{"compound": "cubic cadmium telluride", "space_group": "F-43m, no. 216", "system": "under equibiaxial tensile strain in the (100) plane, relaxed along the normal", "method": "GGA-PBEsol", "in-plane Cauchy stress (σ1 + σ2)/2 under 12% biaxial strain [GPa]": 3.48, "in-plane Cauchy stress (σ1 + σ2)/2 under 14% biaxial strain [GPa]": 3.96, "in-plane Cauchy stress (σ1 + σ2)/2 under 16% biaxial strain [GPa]": 4.58, "in-plane Cauchy stress (σ1 + σ2)/2 under 18% biaxial strain [GPa]": 5.18}